DFT results

r²SCAN gives wurtzite LiBr a W_adh with Li(001) (DFT, r²SCAN) of 0.17 J/m², an interfacial energy with Li(001) (r2SCAN) of 0.50 J/m² and a wetting ratio with the lithium (001) surface calculated using the r²SCAN meta-GGA of 0.19.